Simulation summary

Task: estimate the GGA-PBEsol result for SrScF5 (P-1).
Answer: calculated Eg^dir 5.537 eV

Task: estimate the MACE-MPA-0 (machine-learned potential) result for SrAuNaSe₂ (#13).
Answer: G_VRH 13.02 GPa, VRH Young's modulus 34.24 GPa, Poisson's ratio (Hill) 0.315, aggregate compressional wave velocity VP 2.963 km/s, polycrystalline shear wave velocity 1.541 km/s and Debye temperature from elastic wave velocities 168.7 K

Task: estimate the LDA result for GaZn₂SrSi (#107) (remark: doubtful: it includes the strain energy of another functional's geometry).
Answer: E_f -0.38 eV per atom

Task: estimate the GGA-PBEsol result for Ta3Mo5 (Im-3m).
Answer: DOS near EF (about ±0.2 eV) 0.498 states/eV per atom, G_VRH 101.2 GPa, VRH Young's modulus 268.3 GPa, elastic stiffness constant C11 442.9 GPa, elastic stiffness constant C12 163.4 GPa and elastic stiffness constant C44 81.37 GPa

Task: estimate the TASK result for Li2HfI6 (R-3).
Answer: calculated Eg^dir 3.163 eV

Q: What does r²SCAN give for WTa₄ (#166)?
A: The unit-cell parameter a is 4.626 angstrom, the c-axis length is 14.20 angstrom, the calculated density is 17.18 g/cm^3 and the average nearest-neighbor distance is 2.790 angstrom.

Q: What does r²SCAN give for BaSrSn2S4 (P2/m)?
A: The harmonic mean of the directional hole effective masses is 0.511 m₀.

Task: estimate the HSE06 result for CoSe (P63/mmc).
Answer: calculated band gap 0.00 eV

Task: estimate the PBEsol+D3(BJ) result for Hg₂Ag₂P₂Se₃S₅ (#1) (remark: doubtful: it includes the strain energy of another functional's geometry).
Answer: ΔH_mix relative to AgHgPS₄ (Pc) and AgHgPSe₄ (Pc) 0.150 meV/atom

Q: What does PET-OMAD-S (machine-learned potential) give for MoV (#227) (remark: without LO-TO splitting)?
A: The highest-frequency Γ mode without LO–TO splitting is 300 cm-1.

Task: estimate the vdW-DF-cx result for InCdMoF₆ (#149).
Answer: calculated band gap 1.03 eV

Q: What does PET-MAD-S 1.6+D3(BJ) (machine-learned potential) give for ordered Sr₀.₅Ca₀.₅Te (#166)?
A: The average lattice thermal conductivity at 300 K is 6.578 W m-1 K-1, the basal-plane (⊥ c) lattice thermal conductivity at T = 300 K is 6.273 W m-1 K-1, the c-axis lattice thermal conductivity at 300 K is 7.188 W m-1 K-1 and the mean κ_lat of the monoisotopic crystal at T = 300 K is 6.782 W m-1 K-1.

Task: estimate the r²SCAN+D3(BJ) result for Ti₃Si₄C₇ (#160) (remark: doubtful).
Answer: me* 0.79 m₀

Task: estimate the HSE06 result for Zn₃Cd₄S₆Se (#160) (-0.5% (0001) biaxial strain).
Answer: calculated Eg^dir 1.701 eV, elastic strain energy 0.401 meV/atom and direction-averaged in-plane stress σip (positive for tension) -0.551 GPa

Task: estimate the GGA-PBEsol result for HgCdMgS₃ (#156).
Answer: bulk modulus 60 GPa

Q: What does PET-MAD-S 1.6 (machine-learned potential) give for TaVMoRu (P4mm) (+0.5% biaxial strain in the (100) plane)?
A: The mean atomic volume is 15.2 Å^3/atom.

Task: estimate the GGA-PBEsol result for CuPN2 (I-42d).
Answer: calculated band gap 1.77 eV

Q: What does MS-B86bl give for In₃Ti₂Hf (#164)?
A: The DOS near EF (about ±0.2 eV) is 0.852 states/eV per atom.

Q: What does HSE06 give for AgSr₂LiO₄ (#123)?
A: The calculated band gap is 2.34 eV.

Q: What does GGA-PBEsol give for Hf₄CN₃ (#221)?
A: The ρ(300 K) is 12.2 micro-ohm cm.

Task: estimate the HSE06 result for CdZn2Se3 (Cc).
Answer: E_f -0.83 eV per atom

Q: What does HSE06 give for Zn₂Sc₃Ge (#164) (remark: without LO-TO splitting)?
A: The highest-frequency Γ mode without LO–TO splitting is 254 cm-1.

Q: What does PET-OMat-S (machine-learned potential) give for InRu₂Hf (#123)?
A: The lowest zone-center optical phonon frequency (negative if imaginary) is 101.1 cm-1.

Q: What does PET-OMAD-S (machine-learned potential) give for ScY₂CdN (#123)?
A: The elastic stiffness constant C44 is 70.16 GPa, the Poisson's ratio (Hill) is 0.218, the aggregate compressional wave velocity VP is 5.527 km/s, the polycrystalline shear wave velocity is 3.319 km/s and the Debye temperature from elastic wave velocities is 402.0 K.